PBEsol gives ScAgZn2 [Fm-3m] a volume of 16.0 A^3/atom. HSE06 predicts that Ru2NiAl3 [P4/mmm, no. 123] has a DOS within ~0.2 eV of EF of 0.324 states/eV per atom.